Calculations on SrCa12Bi4Se2Br10 (space group I4/mmm) with r²SCAN yield a modulus of rigidity of 20 GPa and a tensile modulus of 49 GPa.
Calculations on HgMo2Te4 (space group P-3m1) with the study of doping limits (r²SCAN+rVV10, against HSE06's band edges) yield a depth of the n-type pinning level below the bottom of the conduction band of -0.59 eV.
Calculations on Pt4Cu3 (space group R-3m) with r²SCAN yield a modulus of rigidity of 79 GPa and a tensile modulus of 213 GPa.
Calculations on Ba16TiOsW6O40 (space group P1) with r²SCAN yield a modulus of rigidity of 43 GPa and a tensile modulus of 109 GPa.
Calculations on GdFeO3-type BaZrS3 with r²SCAN yield a cell volume per atom of 25 Å³ per atom.
With r²SCAN+rVV10, we obtain for Lu4Zr3O12 (space group P-1) a net magnetic moment μ of 0.0 μB/atom.
Calculations on the (111) surface of ZrHg2 (space group P4/mmm) with r²SCAN yield a work function Φ of 3.6 eV.
With r²SCAN, we obtain for Cu3WO6 (space group Pa-3) a crystal density of 6.69 g/cm3, an energy above the lowest-energy combination of other phases of 32 meV atom⁻¹ and a cohesive energy (E_coh) of 5.03 eV/atom. Measurements on it find a density of 6620 kg/m³.
Calculations on NaGdZn6V16O48 (space group C2) with a learned potential, harmonic, on a structure that the potential relaxed and DFT didn't yield a lowest Γ-point optical phonon frequency from a machine-learned potential (negative if imaginary) of -76 cm⁻¹, an ω_max(Γ) (MLIP, no LO-TO splitting) of 983 cm⁻¹, a lowest phonon frequency at cell-doubling wavevectors from a machine-learning potential (negative if imaginary) of -74 cm⁻¹, a wavenumber of the largest imaginary mode from a machine-learned force field (written as negative, 0 if absent) of -76 cm⁻¹ and a highest phonon wavenumber calculated with a machine-learning force field of 987 cm⁻¹.
With r²SCAN, we obtain for Zr12Sn2TcSiO32 (space group C2) a cell volume per atom of 11 Å³ per atom.
With r²SCAN+D4, we obtain for La5Ge2As2 (space group P-3m1) (remark: the magnetic order is undecided) a net magnetic moment μ of 0.1 μB/atom.
With r²SCAN, we obtain for MgHf2TiN4 (space group P-6m2) a net magnetic moment μ of 0.0 μB/atom.
With rev-vdW-DF2, we obtain for Pb2TeI2 (space group R-3m) a formation energy of -0.5 eV/atom.
With r²SCAN, we obtain for the (111) surface of HfNi7 (space group Fm-3m) an E_surf of 2.0 J/m2.
With r²SCAN, we obtain for Sr8MgAl3Nb4O24 (space group Pm-3m) a calculated E_gap of 0.0 eV.
With r²SCAN+U, we obtain for LiCrSiO4 (space group P4122) a net magnetic moment μ of 0.0 μB/atom.